formula  case  functional  remark  C 1s BE (vs. E_vac of the adsorbate-free surface, one-point calibration to experiment) [eV]
α-cristobalite SiO2(101) with 4.9 Q³ silanols/nm²  C atom (in a molecule with no bond to the surface; bonded to 3 H and Si; one of 2 alike) of intact adsorbed SiMe2(NMe2)2, coverage 0.61 per nm²  r2SCAN ΔSCF on r2SCAN+rVV10 geometries  its lab check passed, but had no case like this  290.03